Calculated properties

decomposition SiCH₃* ⟶ CH₃* + Si* over Si-terminated Mo₅Si₃(110); optB88-vdW//rev-vdW-DF2 (remark: the same calculation in rev-vdW-DF2 missed its lab check; a much lower path may exist); forward activation barrier from the adsorbed reactant 1.51 eV
short-circuited TiN(111)/Pca2_1-ZrO₂(001)/TiN(111) heterostructure with each electrode terminated by its Ti plane, 8 cation planes thick, rock-salt TiN strained to fit the film, abrupt single-domain model, polarization counted from cubic fluorite, with 1/2 N added for each outermost cation at its top interface, polarized toward the top interface; HSE06 band edges on the r2SCAN+rVV10 line-up (remark: this method missed its lab check); E_C − E_F at the interface that the polarisation points away from 1.33 eV; electron injection barrier at the electrode to which the polarization points 0.92 eV; p-type Schottky barrier with polarisation pointing away from the interface 4.23 eV; depth of the valence-band maximum below the electrode Fermi level (P toward the interface) 4.63 eV
α-cristobalite SiO₂(101) with a single-silanol density of 4.9 nm⁻², band of the torsion of CH3 bonded to C (mixed with the skeletal bend at N bonded to two C and Si; rock of CH3 bonded to C; one mode per cell) at the reacting site after the step O-SiMe3* + SiH2(NEt2)2 → O-SiH2(NEt2)* + SiMe3(NEt2) (earlier: SiMe3(NMe2) binds at O-H and loses NMe2 as HNMe2), 1.6 nm² cell; DFT (PBEsol) (remark: such values missed their lab check in r2SCAN+rVV10; the product may have lower forms; less sure, as it couples to atoms that were held); harmonic frequency ω 312 cm⁻¹
reaction Rh(C2H4)2(Cp)* → Rh(C2H4)2* + (Cp)* on Rh(111) precovered with 3.8 NH per nm², 1.57 nm² cell; RPBE//rev-vdW-DF2 (remark: any barrier to entering the layer is left out; only an estimate, as no saddle converged); saddle-point energy with respect to the gaseous reactant 1.85 eV
hexagonal gallium(III) nitride, phosphorus-arsenic pair (P_{N}–As_{N}), in its lowest form at each charge; hybrid DFT (HSE06) (remark: not checked against measurements); relaxation volume of the defect with charge +2, electron chemical potential at the VBM 29.8 Å³; relaxation volume (charge state +2, electron reservoir at the CBM) 42.0 Å³; slope of defect formation energy vs. (001) biaxial tensile strain, charge state +2, Fermi level at VBM -461 meV/%; dE_f/dε for uniaxial stress ∥ [100] (ε > 0 in tension, q = +2, E_F = E_VBM, min. over orientations) -242 meV/%; upper limit over orientations of the formation energy vs. tensile strain slope, uniaxial stress along [100], charge +2, Fermi energy at the valence band edge 12 meV/%
C (carbon) [Fd3̄m], substitutional iridium, charge -1, no free-carrier scattering, 1e20 defects/cm³; HSE06 (partly with r2SCAN force constants) + T-matrix and Boltzmann transport (remark: the same calculation in r2SCAN missed its lab check on dopants that give free carriers; from a small supercell, whose images affect the defect strongly; the force constants are rough); reduction in lattice thermal conductivity at 300 K 85 %; increase in thermal resistivity at 300 K 2.2 m K/kW
decomposition step of surface-bound cyclic CH₂CH₂CH₂CH₂CH₂CH₂CHCH to cyclic CH₂CH₂CH₂CHCH₂CH₂CHCH plus adsorbed H on Pt(111); r2SCAN+rVV10//rev-vdW-DF2 (remark: not checked against measurements); reaction energy E_rxn, non-interacting separate adsorbates -0.18 eV
wurtzite aluminum nitride, vacancy-carbon pair (V_{Al}–C_{N}), net spin 0 μB at charge 0 and 1 μB at charge -1, in a metastable form at charge 0; hybrid DFT (HSE06) (remark: one charge is never the lowest (negative U); the same atoms are lower as another defect; a lower electronic state was found); (0/1−) level relative to the valence band maximum 0.59 eV; (0/1−) level's depth below the conduction band minimum 5.00 eV
HfO₂:Sr (Pca2₁, 6.25% cation-site substitution, 3.12% of O sites vacant for charge balance), (001) film at 0% biaxial strain, one quasi-random Hf30Sr2O62 cell, lowest unconstrained path found for polarization reversal in 32 formula units; DFT (r2SCAN) (remark: not checked against measurements); switching barrier E_b 28.9 meV per formula unit
NiSi₂ (nickel disilicide) [Fm3̄m], lithium hopping between interstitial positions; PBEsol on r2SCAN geometries (remark: not checked against measurements); migration energy for three-dimensional diffusion 2.30 eV; solution energy at the highest saddle point, relative to bulk Li 2.80 eV
O vacancy close to the Ge(001)/GeO₂ interface, 1.9 Å into the amorphous GeO2 from interface 1, total charge 0, reaction: Ge-Ge + HF → Ge-F + H-Ge; DFT (r2SCAN) (remark: one path at one site in one model; an end point may not be fully relaxed; the products have a lower arrangement; only H's modes are counted; not checked against measurements); ZPE(TS) − ZPE(initial state), H isotope -0.163 eV; zero-point energy correction to the forward activation energy, with deuterium -0.115 eV; ΔZPE‡_rev (H) -0.102 eV; zero-point vibrational energy correction to the reverse activation barrier, deuterium isotope -0.072 eV; reaction-energy shift from zero-point motion for ¹H -0.061 eV; zero-point vibrational energy (ZPVE) correction to the energy of reaction, deuterium case -0.043 eV
rock-salt magnesia, hydrogen-scandium pair (Hᵢ–Sc_{Mg}), charge +1, spin 1/2, about C3v symmetry, nucleus: Mg with 6 O at 2.08 to 2.11 Å, 3.38 Å from the atom with the most spin, mean of 3 alike; DD-PBE0 on HSE06 geometries (remark: this charge is never the stable one; the isotropic part lacks core polarization); ²⁵Mg isotropic hyperfine coupling constant -0.51 MHz; b(²⁵Mg) = (A∥ − a)/2 -0.20 MHz
clean (2×2)-reconstructed InN(0001) with indium adatoms, reaction Ga(C2H5)3(g) → Ga(C2H5)2* + C2H5* (dissociative adsorption; Ga(C2H5)2 goes to the In adatom and C2H5 to the In rest atom) at an adatom and the nearest rest atom (bare In and bare In), 1.30 nm² cell; transition-state theory on rev-vdW-DF2//r2SCAN+rVV10 (remark: r2SCAN+rVV10 missed its lab check on barriers; a barrierless path may exist; a lower path may exist); log10[k(400 °C)/s⁻¹], starting from the adsorbed state 11.4; log10[k(550 °C)/s⁻¹], starting from the adsorbed state 11.7; log10[k(700 °C)/s⁻¹], starting from the adsorbed state 11.9
initially unpassivated tungsten (110) surface with nitrogen adsorbed to an areal density of 3.5 atoms/nm², 0.85 nm² cell; r2SCAN+rVV10; number of back bonds broken in the simulation cell 0
gaseous Ge(OH)2, name: dihydroxogermanium; G0W0@ωB97X-D3(BJ)//ωB97X-D3(BJ); binding energy of the occupied level numbered 7 from the HOMO, degenerate sets counted once 18.5 eV
the aqueous cleavage of the Si-N bond of Si(NH2)F2-N(SiH3)2 (a cluster model of silicon nitride) by water (helped by NH3), 3 further explicit waters, etchant at 1 mol/L, associative path; r2SCAN-D4/SMD//B3LYP-D4 (remark: this method missed its lab check; ωB97M-V's Si-N barriers are far below those from measured etch rates); maximum Gibbs energy rise from the reactants or any minimum to a later transition state at 25 °C 32.5 kJ/mol; log10 of the Eyring rate constant per bond (s⁻¹) at 25 °C and 1 M etchant 7.1